hybrid DFT (HSE06) gives CrSn₂ (space group I4/mmm, #139) a K0 of 116 GPa. optB88-vdW predicts that PoAl₂S₄ (space group I4/m, #87) has a calculated energy gap of 1.45 eV.